the aqueous cleavage of the Si-O bond of Si(CH3)3-OSi(OH)3 (a cluster model of a silylated oxide or low-k film) by HF with acetic acid, 3 further explicit waters, etchant at 1 mol/L, its parts already together, associative path / ωB97M-V/C-PCM//B3LYP-D4 (remark: this method missed its lab check) / largest free energy barrier at 25 °C measured from the reactants or any preceding minimum 112.1 kJ mol⁻¹ / log10 of the per-bond transition state theory rate in s⁻¹ at 25 °C with 1 M preformed etchant complex -6.8
HF-induced rupture of the Zn–O bond of Zn(OH)(H2O)2–OIn(OH)2(H2O) in aqueous medium (cluster representing an oxide of In, Ga, Zn or Sn, like IGZO or ITO), 3 added explicit waters, c(etchant) = 1 mol/L, via initial addition of the new group to the metal / PBE0-D3(BJ)/SMD//B3LYP-D4 (remark: this method missed its lab check; the metal has fewer neighbors than in many solids, so may react far more easily than its film; the metal may hold too few waters; ωB97M-V's barriers on metals are below measured ones; forms with a further bridge, which can be much lower, were left out) / largest free energy barrier at 25 °C measured from the reactants or any preceding minimum 30.9 kJ mol⁻¹ / log10 k (Eyring, per bond, k in s⁻¹, 25 °C, 1 M etchant) 7.4